{"compound": "gas-phase addition MoO2(acac)2 + Si2H6 → MoO(SiH3O)(SiH3)(acac)2", "system": "acac: acetylacetonate", "method": "transition-state theory with Eckart tunneling on r2SCAN-D4//ωB97X-D3(BJ)", "remark": "not checked against measurements; a lower saddle may exist; may be far slower at low pressure", "log₁₀ of the rate coefficient in cm³ molecule⁻¹ s⁻¹ at 100 °C in the high-pressure limit": -37.2, "log₁₀ of the rate coefficient in cm³ molecule⁻¹ s⁻¹ at 200 °C in the high-pressure limit": -32.7, "log₁₀ of the rate coefficient in cm³ molecule⁻¹ s⁻¹ at 300 °C in the high-pressure limit": -29.8, "log₁₀ of the rate coefficient in cm³ molecule⁻¹ s⁻¹ at 400 °C in the high-pressure limit": -27.7}
{"compound": "protonolysis reaction PtClI(CO)2(g) + HI(g) → PtI2(CO)2(g) + HCl(g)", "method": "transition-state theory with Eckart tunneling on PBE0-D3(BJ)//ωB97X-D3(BJ)", "remark": "the same calculation in ωB97M-V missed its lab check on rates", "log₁₀ of the rate coefficient in cm³ molecule⁻¹ s⁻¹ at 100 °C in the high-pressure limit": -18.7, "log₁₀ of the rate coefficient in cm³ molecule⁻¹ s⁻¹ at 200 °C in the high-pressure limit": -17.7, "log₁₀ of the rate coefficient in cm³ molecule⁻¹ s⁻¹ at 300 °C in the high-pressure limit": -17.0, "log₁₀ of the rate coefficient in cm³ molecule⁻¹ s⁻¹ at 400 °C in the high-pressure limit": -16.4}
{"compound": "gas-phase abstraction Sc(Me-amd)3 + CH3 → Sc(CH3NC(CH2)NCH3)(Me-amd)2 + CH4", "system": "Me-amd: N,N'-dimethylacetamidinate", "method": "transition-state theory with Eckart tunneling on r2SCAN-D4//ωB97X-D3(BJ)", "remark": "not checked against measurements", "log₁₀ of the rate coefficient in cm³ molecule⁻¹ s⁻¹ at 100 °C in the high-pressure limit": -16.2, "log₁₀ of the rate coefficient in cm³ molecule⁻¹ s⁻¹ at 200 °C in the high-pressure limit": -15.7, "log₁₀ of the rate coefficient in cm³ molecule⁻¹ s⁻¹ at 300 °C in the high-pressure limit": -15.3, "log₁₀ of the rate coefficient in cm³ molecule⁻¹ s⁻¹ at 400 °C in the high-pressure limit": -15.0}
{"compound": "protonolysis reaction Sn(CH3O)3(CH3)(g) + CH3OH(g) → Sn(CH3O)4(g) + CH4(g)", "method": "transition-state theory with Eckart tunneling on ωB97M-V//ωB97X-D3(BJ)", "remark": "this method missed its lab check on rates", "log₁₀ of the rate coefficient in cm³ molecule⁻¹ s⁻¹ at 100 °C in the high-pressure limit": -31.2, "log₁₀ of the rate coefficient in cm³ molecule⁻¹ s⁻¹ at 200 °C in the high-pressure limit": -27.8, "log₁₀ of the rate coefficient in cm³ molecule⁻¹ s⁻¹ at 300 °C in the high-pressure limit": -25.5, "log₁₀ of the rate coefficient in cm³ molecule⁻¹ s⁻¹ at 400 °C in the high-pressure limit": -23.8}